Simulation summary

| Crystal | System | Theory | Remark | Result |
|---|---|---|---|---|
| bare Mo(110) | MoCl5 adsorbed on a full inhibitor layer of pinacolborane (bound by HBpin → BC6H12O2* + ½ H2; 2.6 per nm²), 1.54 nm² cell | transition-state theory on r²SCAN+rVV10 | not checked against measurements; each molecule is taken to wait as the bound ion; the adsorbed precursor is ionized, so this holds only at about one per cell; with estimated vibrations | 250 °C rate constant for desorption as the intact molecule, as log10(k/s⁻¹) -3.9; 400 °C rate constant for desorption as the intact molecule, as log10(k/s⁻¹) 0.7; 550 °C rate constant for desorption as the intact molecule, as log10(k/s⁻¹) 3.7 |
| clean (100) surface of TiN | diethylzinc adsorbed on a full inhibitor layer of butanethiol (bound by BuSH → C4H9S* + ½ H2; 5.6 per nm²), less one molecule per cell,, 1.78 nm² of surface per supercell | transition-state theory on r²SCAN+rVV10 | not checked against measurements; the reference layer relaxed to a lower form; with estimated vibrations | 150 °C rate constant for desorption as the intact molecule, as log10(k/s⁻¹) 12.2 |
| α-cristobalite SiO$_2$(101) surface with 4.9 Si-H groups per nm² | tetrakis(ethylmethylamido)hafnium adsorbed, 1.63 nm² of surface per supercell | transition-state theory on optB88-vdW//r²SCAN+rVV10 | not checked against measurements | 150 °C rate constant for desorption as the intact molecule, as log10(k/s⁻¹) 8.7; 250 °C rate constant for desorption as the intact molecule, as log10(k/s⁻¹) 10.6; 350 °C rate constant for desorption as the intact molecule, as log10(k/s⁻¹) 11.9; 450 °C rate constant for desorption as the intact molecule, as log10(k/s⁻¹) 12.8 |
| β-Si3N4(0001) with 6.0 Cl and 6.0 NH per nm² | tetrakis(dimethylamido)hafnium adsorbed, 1.50 nm² cell | transition-state theory on HSE06-D3(BJ)//r²SCAN+rVV10 | not checked against measurements | 150 °C rate constant for desorption as the intact molecule, as log10(k/s⁻¹) 12.2 |
| Si(100)-(2×1), with one H on each dimer atom, carrying the product of Mo(MeCp)(CO)2(NO) → Mo(MeCp)(CO)(NO)* + CO | H2 adsorbed, 1.18 nm² cell | transition-state theory on HSE06-D3(BJ)//r²SCAN+rVV10 | not checked against measurements | 150 °C rate constant for desorption as the intact molecule, as log10(k/s⁻¹) 12.0; 250 °C rate constant for desorption as the intact molecule, as log10(k/s⁻¹) 12.0; 350 °C rate constant for desorption as the intact molecule, as log10(k/s⁻¹) 12.0; 450 °C rate constant for desorption as the intact molecule, as log10(k/s⁻¹) 11.9 |
| clean (0001) facet of Ru | tricarbonyl(trimethylenemethane)ruthenium adsorbed on a full inhibitor layer of pinacolborane (bound by HBpin → BC6H12O2* + ½ H2; 2.5 per nm²), 1.57 nm² of surface per supercell | transition-state theory on optB88-vdW//r²SCAN+rVV10 | not checked against measurements; with estimated vibrations | 150 °C rate constant for desorption as the intact molecule, as log10(k/s⁻¹) 12.4 |
| clean (110) facet of W | H2O adsorbed on a full inhibitor layer of ethanethiol (bound by EtSH → C2H5S* + ½ H2; 6.1 per nm²), 1.48 nm² of surface per supercell | transition-state theory on rev-vdW-DF2//r²SCAN+rVV10 | r2SCAN+rVV10 missed its lab check on layers' densities and losses | 150 °C rate constant for desorption as the intact molecule, as log10(k/s⁻¹) 12.7; 250 °C rate constant for desorption as the intact molecule, as log10(k/s⁻¹) 12.7; 350 °C rate constant for desorption as the intact molecule, as log10(k/s⁻¹) 12.6; 450 °C rate constant for desorption as the intact molecule, as log10(k/s⁻¹) 12.6 |
| a-HfO$_2$ with an OH site density of 6.7 sites/nm² | (cyclopentadienyl)tris(dimethylamido)hafnium adsorbed on a full inhibitor layer of octylphosphonic acid (bound by OctPO3H2 + OH* → PC8H17O3* + H* + H2O; 5.0 per nm²), 1.19 nm² of surface per supercell | transition-state theory on r²SCAN+rVV10 | not checked against measurements; one patch of a glass that a learned potential made; the reference layer relaxed to a lower form; with estimated vibrations | 150 °C rate constant for desorption as the intact molecule, as log10(k/s⁻¹) 12.9 |
| Si0.5Ge0.5(100)-(2×1), with one H on each dimer atom | SiH3Cl adsorbed, 1.22 nm² cell | transition-state theory on optB88-vdW//r²SCAN+rVV10 | not checked against measurements; one random arrangement of the alloy | 150 °C rate constant for desorption as the intact molecule, as log10(k/s⁻¹) 12.3; 250 °C rate constant for desorption as the intact molecule, as log10(k/s⁻¹) 12.9 |
| a-Al$_2$O$_3$ with an OH site density of 7.2 sites/nm² | MoO2Cl2 adsorbed on a full inhibitor layer of octylphosphonic acid (bound by OctPO3H2 → OctPO3H2*; 4.5 per nm²), 1.11 nm² of surface per supercell | transition-state theory on optB88-vdW//r²SCAN+rVV10 | not checked against measurements; one patch of a glass that a learned potential made; the reference layer relaxed to a lower form; the slab has a lower form; with estimated vibrations | 250 °C rate constant for desorption as the intact molecule, as log10(k/s⁻¹) 12.8 |
| clean (111) facet of Cu | (2,4-dimethylpentadienyl)(ethylcyclopentadienyl)ruthenium adsorbed on a full inhibitor layer of 3-hexyne (bound by hexyne → C6H9* + ½ H2; 2.7 per nm²), 1.48 nm² of surface per supercell | transition-state theory on optB88-vdW//r²SCAN+rVV10 | not checked against measurements; with estimated vibrations | 150 °C rate constant for desorption as the intact molecule, as log10(k/s⁻¹) 10.4; 250 °C rate constant for desorption as the intact molecule, as log10(k/s⁻¹) 12.0 |